CeTe (cerium monotelluride), (110)-oriented slab, roughly 8 Å in thickness, outermost Ce sites occupied by Bi
functional: DFT (LDA)
largest spin moment on one atom: 0.520 μB

BaCuF4 (space group Cmc21, orthorhombic), (010) surface, film thickness 21.4 Å
functional: DFT-PBEsol
remark: doubtful
largest spin moment on one atom: 0.736 μB